* wurtzite aluminium nitride (P6_3mc), Ge_N, charge 0, spin 1/2, about C1 symmetry, nucleus: Ge with 4 Al at 2.24 to 2.28 Å, part of the defect and with the most spin: DD-PBE0 on HSE06 geometries C_Q(⁷³Ge) -134 MHz, local spin population from Voronoi analysis 0.454 electrons
* rutile GeO2 (P42/mnm), vacancy of Ge next to a vacancy of O, charge -1, spin 1/2, about Cs symmetry, nucleus: Ge with 6 O at 1.87 to 1.90 Å, 1.9 Å from the atom with the most spin: PBEsol on HSE06 geometries C_Q(⁷³Ge) 9.48 MHz, local spin population from Voronoi analysis -0.006 electrons
* α-aluminium oxide, nearest-neighbor Ge_Al–V_Al pair, charge +1, spin 3/2, about C3 symmetry, nucleus: Ge with 6 O at 1.86 to 1.94 Å, part of the defect, 3.82 Å from the atom with the most spin: HSE06 (remark: a state with opposed spins is lower; the ground state is unsure) C_Q(⁷³Ge) -6.17 MHz, nuclear quadrupole coupling asymmetry η 0.00, local spin population from Voronoi analysis 0.000 electrons, spin-up minus spin-down p occupation in the atom's PAW sphere -0.001 electrons
* beta-trisilicon tetranitride, nearest-neighbor Ge_Si–H_i pair, charge 0, spin 1/2, about Cs symmetry, nucleus: Ge with 3 N at 1.85 to 1.88 Å, part of the defect and with the most spin: PBEsol on HSE06 geometries (remark: this charge is never the stable one) C_Q(⁷³Ge) 13.9 MHz, local spin population from Voronoi analysis 0.469 electrons